DFT results

## (110)-oriented BiSn₂Sr₂ surface (No. 65), 4.4 Å thick
hybrid DFT (HSE06) results
work function: 3.36 eV

## (001)-oriented Mo₄W₂Ta₂Ti surface (No. 12), 13.4 Å thick
hybrid DFT (HSE06) results
work function: 4.74 eV

## (110)-oriented IrV₃ surface (No. 225), 6.3 Å thick
DFT (PBEsol) results
work function: 4.77 eV

## (10-10)-oriented CuZr₆Te₂ surface (No. 189), 19.7 Å thick
r2SCAN+SOC results
work function: 3.60 eV